We ran Boltzmann equation in PET-MAD, on a structure that the potential relaxed and DFT didn't on Cs2HgGeSe4 in C2/c (temperature: 300) and found that its MLIP-predicted mean relative line width of the phonon modes at room temperature from the Peierls-Boltzmann equation is 11.19 %.

We ran Boltzmann equation in PET-MAD, on a structure that the potential relaxed and DFT didn't on the mercury tungsten oxide Hg3WO6 in P-1, #2 (temperature: 300) and found that its MLIP-predicted mean relative line width of the phonon modes at room temperature from the Peierls-Boltzmann equation is 10.97 %.

When the thallium manganese oxide Tl3MnO4 in P63, #173 (temperature: 300) is calculated with Boltzmann equation in PET-OMat, on a structure that the potential relaxed and DFT didn't, the MLIP-predicted mean relative line width of the phonon modes at room temperature from the Peierls-Boltzmann equation is 9.02 %.

We ran Boltzmann equation in PET-MAD, on a structure that the potential relaxed and DFT didn't on CsF4O2RbW in Ama2, #40 (temperature: 300) and found that its MLIP-predicted mean relative line width of the phonon modes at room temperature from the Peierls-Boltzmann equation is 8.00 %.

We ran Boltzmann equation in PET-MAD, on a structure that the potential relaxed and DFT didn't on Ag2LiRb3Si3Te9 in P213, #198 (temperature: 300) and found that its MLIP-predicted mean relative line width of the phonon modes at room temperature from the Peierls-Boltzmann equation is 8.67 %.

When K2LiAsO3 in Pbca (temperature: 300) is calculated with Boltzmann equation in PET-MAD, on a structure that the potential relaxed and DFT didn't, the MLIP-predicted mean relative line width of the phonon modes at room temperature from the Peierls-Boltzmann equation is 16.20 %.

We ran Boltzmann equation in PET-MAD, on a structure that the potential relaxed and DFT didn't on the strontium lanthanum oxide Sr3LaO4 in P4/mmm, #123 (temperature: 300) and found that its MLIP-predicted mean relative line width of the phonon modes at room temperature from the Peierls-Boltzmann equation is 3.80 %, its coherence (tunnelling) conductivity normalised to total κ_L at room temperature (BTE, MLIP force constants) is 5.00 %, its fraction of the scattering of heat-carrying phonons arising from four-phonon (4ph) processes at room temperature in a Boltzmann transport calculation with a machine learning interatomic potential (MLIP) is 10.0 % and its mean free path above which phonons carry half of the heat at room temperature (Boltzmann transport, machine-learned potential) is 50.2 nm.

When the cesium copper fluoride CsCuF3 in I4/mcm, #140 (temperature: 300) is calculated with Boltzmann equation in PET-OMat, on a structure that the potential relaxed and DFT didn't, the MLIP-predicted mean relative line width of the phonon modes at room temperature from the Peierls-Boltzmann equation is 5.08 %, the coherence (tunnelling) conductivity normalised to total κ_L at room temperature (BTE, MLIP force constants) is 10.98 %, the fraction of the scattering of heat-carrying phonons arising from four-phonon (4ph) processes at room temperature in a Boltzmann transport calculation with a machine learning interatomic potential (MLIP) is 18.5 % and the mean free path above which phonons carry half of the heat at room temperature (Boltzmann transport, machine-learned potential) is 3.2 nm.

When MgInTeI in R3m (temperature: 300) is calculated with Boltzmann equation in PET-MAD, on a structure that the potential relaxed and DFT didn't, the MLIP-predicted mean relative line width of the phonon modes at room temperature from the Peierls-Boltzmann equation is 32.10 %.

We ran Boltzmann equation in PET-OMAD, on a structure that the potential relaxed and DFT didn't on FHf2InLi2N4 in R-3m, #166 (temperature: 300) and found that its MLIP-predicted mean relative line width of the phonon modes at room temperature from the Peierls-Boltzmann equation is 26.77 %.

We ran Boltzmann equation in PET-MAD, on a structure that the potential relaxed and DFT didn't on the Ru-Zn-Sn compound RuZnSn in Fdd2, #43 (temperature: 300) and found that its MLIP-predicted mean relative line width of the phonon modes at room temperature from the Peierls-Boltzmann equation is 1.53 %, its coherence (tunnelling) conductivity normalised to total κ_L at room temperature (BTE, MLIP force constants) is 5.35 %, its fraction of the scattering of heat-carrying phonons arising from four-phonon (4ph) processes at room temperature in a Boltzmann transport calculation with a machine learning interatomic potential (MLIP) is 5.7 % and its mean free path above which phonons carry half of the heat at room temperature (Boltzmann transport, machine-learned potential) is 20.2 nm.

We ran Boltzmann equation in PET-OMat, on a structure that the potential relaxed and DFT didn't on Ca2VO4(O2) in P21/c (temperature: 300) and found that its MLIP-predicted mean relative line width of the phonon modes at room temperature from the Peierls-Boltzmann equation is 15.11 %.

We ran Boltzmann equation in PET-MAD, on a structure that the potential relaxed and DFT didn't on CsSiSnTe4Tl in P21/c, #14 (temperature: 300) and found that its MLIP-predicted mean relative line width of the phonon modes at room temperature from the Peierls-Boltzmann equation is 14.31 %.

We ran Boltzmann equation in PET-MAD, on a structure that the potential relaxed and DFT didn't on the copper molybdenum oxide Cu3Mo2O9 in Pnma, #62 (temperature: 300) and found that its MLIP-predicted mean relative line width of the phonon modes at room temperature from the Peierls-Boltzmann equation is 13.90 %.

When CdIInTe in R3m, #160 (temperature: 300) is calculated with Boltzmann equation in PET-OMat, on a structure that the potential relaxed and DFT didn't, the MLIP-predicted mean relative line width of the phonon modes at room temperature from the Peierls-Boltzmann equation is 9.00 %.

When BeCr2O4 (beryllium chromite) in Fd-3m, #227 (temperature: 300) is calculated with Boltzmann equation in PET-OMat, on a structure that the potential relaxed and DFT didn't, the MLIP-predicted mean relative line width of the phonon modes at room temperature from the Peierls-Boltzmann equation is 0.53 %, the coherence (tunnelling) conductivity normalised to total κ_L at room temperature (BTE, MLIP force constants) is 2.11 %, the fraction of the scattering of heat-carrying phonons arising from four-phonon (4ph) processes at room temperature in a Boltzmann transport calculation with a machine learning interatomic potential (MLIP) is 3.3 % and the mean free path above which phonons carry half of the heat at room temperature (Boltzmann transport, machine-learned potential) is 64.6 nm.

We ran Boltzmann equation in PET-OMat, on a structure that the potential relaxed and DFT didn't on the magnesium nickel oxide MgNiO2 in P4/mmm, #123 (temperature: 300, grain: 20) and found that its MLIP-predicted mean relative line width of the phonon modes at room temperature from the Peierls-Boltzmann equation is 1.56 %, its coherence (tunnelling) conductivity normalised to total κ_L at room temperature (BTE, MLIP force constants) is 0.97 %, its fraction of the scattering of heat-carrying phonons arising from four-phonon (4ph) processes at room temperature in a Boltzmann transport calculation with a machine learning interatomic potential (MLIP) is 8.5 % and its mean free path above which phonons carry half of the heat at room temperature (Boltzmann transport, machine-learned potential) is 216.5 nm.

When the potassium lithium iron fluoride K2LiFeF6 in Fm-3m, #225 (temperature: 300) is calculated with Boltzmann equation in PET-OMat, on a structure that the potential relaxed and DFT didn't, the MLIP-predicted mean relative line width of the phonon modes at room temperature from the Peierls-Boltzmann equation is 10.10 %.

We ran Boltzmann equation in PET-MAD, on a structure that the potential relaxed and DFT didn't on GePbSn2Te4 in R3m, #160 (temperature: 300) and found that its MLIP-predicted mean relative line width of the phonon modes at room temperature from the Peierls-Boltzmann equation is 8.73 %.

When Cs8CdTl2In8 in P4/nnc (temperature: 300) is calculated with Boltzmann equation in PET-MAD, on a structure that the potential relaxed and DFT didn't, the MLIP-predicted mean relative line width of the phonon modes at room temperature from the Peierls-Boltzmann equation is 20.26 %.

We ran Boltzmann equation in PET-MAD, on a structure that the potential relaxed and DFT didn't on the potassium indium selenide K5InSe4 in Pbca, #61 (temperature: 300) and found that its MLIP-predicted mean relative line width of the phonon modes at room temperature from the Peierls-Boltzmann equation is 8.68 %.

We ran Boltzmann equation in PET-MAD, on a structure that the potential relaxed and DFT didn't on Cs2Ge4HgTe8 in I-42m, #121 (temperature: 300) and found that its MLIP-predicted mean relative line width of the phonon modes at room temperature from the Peierls-Boltzmann equation is 24.88 %.

When the magnesium cadmium arsenide MgCd2As2 in P42/nmc, #137 (temperature: 300) is calculated with Boltzmann equation in PET-MAD, on a structure that the potential relaxed and DFT didn't, the MLIP-predicted mean relative line width of the phonon modes at room temperature from the Peierls-Boltzmann equation is 17.72 %.

When Cs5NiO4 in P21/c (temperature: 300) is calculated with Boltzmann equation in PET-OMat, on a structure that the potential relaxed and DFT didn't, the MLIP-predicted mean relative line width of the phonon modes at room temperature from the Peierls-Boltzmann equation is 13.26 %.